DFT-r2SCAN predicts that V$_4$MgS$_8$ (F$\bar{4}$3m) has an energy of formation of -1.21 eV/atom.
DFT-r2SCAN gives a (11$\bar{2}$)-oriented Ti$_5$La$_4$Si$_4$O$_{22}$ surface (C2/m) a surface energy of 1.28 J/m2.
DFT-HSE06 gives MgCu$_2$SiSe$_3$S (Cm) an energy of formation of -0.73 eV/atom.
r2SCAN+rVV10 predicts that the (221) surface of Cu2ZnSiTeSe3 (Cm) has a surface energy of 0.56 J/m2.
DFT-r2SCAN predicts that CdBaK$_2$P$_2$ (Pmc2$_1$) has a bulk modulus of 31 GPa.
Boltzmann equation in the hybrid HSE06 predicts that HfCuRbTe$_3$ (P2$_1$/m) has a share of the lattice thermal conductivity that is tunnelling between modes at 300 K by the Boltzmann equation in HSE06 of 14.68 %, a ratio of the best direction's lattice thermal conductivity to the worst's at 300 K by the Boltzmann equation in HSE06 of 3.89, a lattice thermal conductivity in its worst direction at 300 K by the Boltzmann equation in HSE06 of 0.33 W/(m K), a mean width of the phonons, as a share of their frequency, at 300 K by the Boltzmann equation in HSE06 of 3.94 % and a mean lattice thermal conductivity in HSE06 at 300 K of 0.80 W/(m K).
AMSET without the carriers' screening of phonons (r2SCAN's bands fitted to HSE06's, with spin-orbit coupling) gives GaCdCuS$_3$ (Cm) a share of polar phonons in the pure crystal's scattering of holes at 600 K of 91 %, a ratio of the best axis's peak power factor with holes at 600 K by AMSET to the worst axis's at that doping of 46.4, a peak power factor with holes at 600 K by AMSET along the best axis of 24.0 μW/(cm K²), a conductivity with 10¹⁹ holes per cm³ at 600 K by AMSET of 18 S/cm and a mobility with 10¹⁹ holes per cm³ at 600 K by AMSET of 11 cm²/(V s).
DFT-r2SCAN predicts that Al$_3$Ti$_5$C (P6$_3$/mcm) has a width of the hyperbolic range of photon energy of 0.00 eV, a chroma C* of 7, a lightness L* of 78, a redness a* of -3, a yellowness b* of 7 and a least plasma energy over polarisations of 1.84 eV.